{"formula": "GaNi₄Y₄", "sg": "C2/m, monoclinic", "xc": "r2SCAN meta-GGA", "number of 4p electrons per gallium atom in filled states": 2.6, "normalized first moment of the occupied Ga 4p projected density of states about EF [eV]": -2.69}
{"formula": "rubidium manganese bromide", "sg": "P6₃cm, hexagonal", "xc": "r2SCAN+U+rVV10", "number of 4p electrons per rubidium atom in filled states": 6.0, "normalized first moment of the occupied Rb 4p projected density of states about the VBM [eV]": -9.84, "number of 3d electrons per manganese atom in filled states": 5.2, "normalized first moment of the occupied Mn 3d projected density of states about the VBM [eV]": -3.16, "number of 4p electrons per bromine atom in filled states": 5.6, "normalized first moment of the occupied Br 4p projected density of states about the VBM [eV]": -1.90}